Simulation summary

formula  case  theory  remark  E$_B$(Rh 3d5/2) (E$_F$ = 0, calibrated to one experimental line) [eV]  Rh 3d5/2 chemical shift referenced to the substrate's own Rh 3d5/2 line [eV]
adsorbate-free Rh(111)  surface Rh atom (bonded to 9 Rh, and to W of the adsorbate; 0.2 Å above the adsorbate-free surface's top heavy atom) beside intact adsorbed WCl6, coverage 1.01 per nm²  RPBE ΔSCF on r²SCAN+rVV10 geometries  its lab check passed, but had no case like this; at best metastable, as a reacted form is lower  306.88  -0.34